Simulation summary

When the reaction GaCH3(g) + H* → GaH(CH3)* (insertion in a surface bond) at a surface Ge atom on Ge(110) surface covered with adsorbed hydrogen (1.36 nm² cell) is calculated with transition-state theory on ωB97M-V//r2SCAN+rVV10 (remark: not checked against measurements), the log10 of the number of barrier crossings per second per free site from the gas at 1 Torr, 300 °C is -5.1, the log10 of the number of barrier crossings per second per free site from the gas at 1 Torr, 400 °C is -3.9, the log10 of the number of barrier crossings per second per free site from the gas at 1 Torr, 500 °C is -3.1, the log10 k_ads→TS (k in s⁻¹) at 300 °C is 3.9 and the log10 k_ads→TS (k in s⁻¹) at 400 °C is 5.2. We ran dielectric-dependent r2SCAN hybrid on r2SCAN geometries on the perfect screw dislocation in GaAs (space group F-43m) (Burgers vector 1/2⟨110⟩, line along ⟨110⟩, core structure: glide set, reconstructed with a double period, dipole array with cores 20 Å apart) (remark: the same calculation in r2SCAN missed its lab check; the lowest core is split in two, so its energy depends on the cell) and found that its ΔE_core per unit dislocation length, referenced to the core configuration most stable in r2SCAN is 0.039 eV/Å. We ran r²SCAN on a Zn atom (bonded to 4 O; 2.32 Å from the defect) at interstitial H (charge +1; as a hydroxyl; nearest metals Zn at 2.3 Å, Zn at 2.5 Å, Zn at 2.5 Å, In at 2.6 Å and Zn at 2.7 Å) in amorphous In-Zn oxide (In:Zn = 1:2) (remark: not checked against measurements; a learned potential made the glass; without the cell's charged background, about 0.2 eV higher per unit of positive charge; with the core hole its sign may differ) and found that its initial-state Zn 1s binding energy relative to the average for zinc in the defect-free film is -0.25 eV and its initial-state Zn 1s core-level binding energy shift relative to the same atom in the defect-free structure is 0.00 eV. We ran r2SCAN ΔSCF on r2SCAN+rVV10 geometries on a surface Co atom (bonded to 9 Co, and to Br and Hf of the adsorbate; 0.1 Å above the adsorbate-free surface's top heavy atom; one of 2 alike) beside intact adsorbed HfBr4 on uncovered (0001) face of cobalt (coverage 1.19 per nm²) (remark: its lab check passed, but had no case like this; its calibration, in a metal, may not carry over; about the mean of a spin-split line) and found that its Co 2p3/2 binding energy (referenced to the Fermi level, calibrated to one measured line) is 778.30 eV. We ran LC-ωPBE-D3(BJ)/SMD//B3LYP-D4 on the bond-cleaving attack of HF, accompanied by HCl, on the Si–N bond of the Si3N4 cluster model Si(NH2)F2-NHSiH3 in water (3 further explicit waters, etchant at 1 mol/L, its parts already together, associative path) (remark: this method missed its lab check; the change with temperature is unreliable; probably overstates the barrier, as another protonated group would leave first; ωB97M-V's Si-N barriers are far below those from measured etch rates) and found that its lg(k/s⁻¹) per bond from Eyring theory at 80 °C and c(preassociated etchant) = 1 mol/L is 3.5. We ran ωB97X-D3(BJ) on the pre-reactive complex for gas-phase ligand exchange between MoI4 and SiH3N(CH3)2 to give Mo(N(CH3)2)I3 and SiH3I (triplet) and found that its d(Mo–I) for the bond broken by the reaction is 2.58 Å, its bond order (Mayer) of the Mo–I bond broken on going from reactants to products is 1.16, its d(Si–N) for the bond broken by the reaction is 1.81 Å, its bond order (Mayer) of the Si–N bond broken on going from reactants to products is 0.82, its separation of the molybdenum and nitrogen atoms between which the reaction forms a bond is 2.36 Å and its MBO of the Mo–N bond that forms in the reaction is 0.33. We ran HSE06-D3(BJ)//r2SCAN+rVV10 with a ωB97M-V cluster correction on the etch step (*Si)2(*SiF)SiF + NF3(g) → (*Si)(*SiF)SiF2 + *Si(NF2) (NF3 breaking the Si-Si back bond) on (2×1) Si(100) with one fluorine atom chemisorbed on each atom of the surface dimers (1.18 nm² cell) (remark: not checked against measurements) and found that its E_ads of the reactant (negative if bound) is -0.15 eV. We ran RPBE on rescaled r2SCAN geometries on F trapped at a vacancy of Zr in ZrSi2 (space group Cmcm) (F next to 1 Si, host Si displaced off the lattice sites) (remark: not checked against measurements) and found that its binding energy of interstitial fluorine to the vacancy excluding ZPE (positive for attraction) is 1.37 eV and its energy released when the vacancy captures an interstitial F atom (positive if exothermic, with r²SCAN zero-point correction) is 1.37 eV. We ran LAK on r2SCAN geometries on an O atom (neighbours In at 2.03 Å (which has 5 O), In at 2.12 Å (5 O), In at 2.20 Å (6 O); 2.98 Å from the defect) at interstitial H (charge -1; as H on metal; nearest metals In at 1.8 Å, Zn at 2.6 Å, In at 3.1 Å, Zn at 3.1 Å and Zn at 3.1 Å) in amorphous In-Zn oxide (In:Zn = 1:1) (remark: such values missed their lab check; a learned potential made the glass; usually not the lowest form at this charge) and found that its C_Q(¹⁷O) is 5.16 MHz and its asymmetry parameter η of the electric field gradient tensor is 0.56. When Ge (Fd-3m) with O on 3.12% of the Ge sites (1.4×10²¹ cm⁻³) (periodic array of neutral dopants, at the undoped r2SCAN lattice, site symmetry mm2, no spin-orbit coupling, conduction band edge taken at L) is calculated with HSE06 on r2SCAN geometries (remark: not checked against measurements; the host is distorted throughout the cell; another form is close in energy, and other methods may prefer it; its carriers are neither clearly free nor bound; the valence band edge is ill-defined), the theoretical mean in-gap impurity-band position ⟨EIB⟩ − E_VBM is 0.37 eV, the theoretical in-gap impurity band minimum (energy above the VBM) is 0.18 eV, the theoretical in-gap impurity band maximum above the valence band edge is 0.84 eV, the occupied fraction of the impurity-derived gap states is 0.0 %, the dopant (O) contribution to the in-gap defect band is 3 % and the contribution from the neighbours of O to the impurity band in the band gap is 40 %. We ran rev-vdW-DF2 on the reaction 31/5 Ti5Si3(s) + Si3H8(g) → 27/5 Ti5Si4(s) + 4 TiH2(s) (remark: not checked against measurements) and found that its electronic energy change of the reaction, ΔE is -7.47 eV, its free energy of reaction, ΔGr, at 200 °C and a partial pressure of 1 bar for each gas is -5.71 eV, its free energy of reaction, ΔGr, at 300 °C and a partial pressure of 1 bar for each gas is -5.37 eV and its free energy of reaction, ΔGr, at 400 °C and a partial pressure of 1 bar for each gas is -5.02 eV. When an Y_{Al}-F_{O} pair in sapphire (aluminium oxide) (charge 0, spin 1/2, about C1 symmetry, nucleus: O with 4 Al at 1.87 to 2.07 Å, 2.97 Å from the atom with the most spin) is calculated with r2SCAN on HSE06 geometries (remark: this charge is never the stable one), the nuclear quadrupole coupling constant of ¹⁷O is 2.08 MHz and the site spin magnetisation (Voronoi-cell integration) is 0.043 electrons.